First-principles data

r2SCAN+U predicts that AgNiTc2O8 (silver nickel technetium oxide) [C2/m, no. 12] has an occupation n_2p per O atom of 4.8 and a centre of gravity of the occupied O 2p states with respect to the Fermi energy of -5.46 eV.
r2SCAN+rVV10 gives Ca6Sn2NS [Fm-3m] an occupation n_5s per Sn atom of 1.7, a centre of gravity of the occupied Sn 5s states with respect to the Fermi energy of -6.30 eV, an occupation n_5p per Sn atom of 4.2, a centre of gravity of the occupied Sn 5p states with respect to the Fermi energy of -0.76 eV, an occupation n_2p per N atom of 4.9 and a centre of gravity of the occupied N 2p states with respect to the Fermi energy of -2.08 eV.
DFT (r2SCAN) predicts that CoRuZnGe (cobalt ruthenium zinc germanide) [F-43m, no. 216] has an occupation n_4s per Ge atom of 1.4, a centre of gravity of the occupied Ge 4s states with respect to the Fermi energy of -10.03 eV, an occupation n_4p per Ge atom of 3.1 and a centre of gravity of the occupied Ge 4p states with respect to the Fermi energy of -4.72 eV.
DFT (r2SCAN) predicts that AgZrGe2O7 [C2, no. 5] has an occupation n_4d per Ag atom of 9.4, an occupied Ag 4d band center relative to the valence band maximum of -2.44 eV, an occupation n_4d per Zr atom of 1.7, an occupied Zr 4d band center relative to the valence band maximum of -3.49 eV, an occupation n_4s per Ge atom of 0.5 and an occupied Ge 4s band center relative to the valence band maximum of -7.42 eV.
DFT (r2SCAN) predicts that LaScIrO6 (lanthanum scandium iridium oxide) [P-31c, no. 163] has an occupation n_5d per La atom of 1.0, an occupied La 5d band center relative to the valence band maximum of -3.30 eV, an occupation n_4f per La atom of 0.2, an occupied La 4f band center relative to the valence band maximum of -2.20 eV, an occupation n_3d per Sc atom of 1.2 and an occupied Sc 3d band center relative to the valence band maximum of -3.20 eV.
DFT (r2SCAN) gives the Sc-Fe-Cu compound Sc2FeCu [Fm-3m, no. 225] an occupation n_3d per Sc atom of 2.0, a centre of gravity of the occupied Sc 3d states with respect to the Fermi energy of -1.73 eV, an occupation n_3d per Fe atom of 7.0, a centre of gravity of the occupied Fe 3d states with respect to the Fermi energy of -1.35 eV, an occupation n_3d per Cu atom of 9.7 and a centre of gravity of the occupied Cu 3d states with respect to the Fermi energy of -3.52 eV.
r2SCAN+U+rVV10 predicts that Cs2CuZnCl6 (cesium copper zinc chloride) [I4/mmm, no. 139] has an occupation n_3p per Cl atom of 5.7 and an occupied Cl 3p band center relative to the valence band maximum of -1.58 eV.
r2SCAN+rVV10 predicts that the Sr-Ca-Ni-Ga compound SrCaNiGa [R3m, no. 160] has an occupation n_3d per Ni atom of 9.0, a centre of gravity of the occupied Ni 3d states with respect to the Fermi energy of -1.70 eV, an occupation n_4s per Ga atom of 1.6, a centre of gravity of the occupied Ga 4s states with respect to the Fermi energy of -6.41 eV, an occupation n_4p per Ga atom of 2.9 and a centre of gravity of the occupied Ga 4p states with respect to the Fermi energy of -2.14 eV.